First-principles data

Crystal & System & Functional & Remark & IR band intensity per simulation cell (electric field along the surface normal) [km/mol] \\
\hline
amorphous SiO$_2$ with 4.1 OH/nm² & band of the symmetric C-H stretch of CH3 bonded to O (one mode per cell) at the reacting site after the step O-H* + SiMe3(OMe) → O-SiMe2(OMe)* + CH4, supercell cross-section 1.5 nm² & rev-vdW-DF2 & not checked against measurements; one small patch, and a learned potential made the glass; the product may have lower forms & 0.0 \\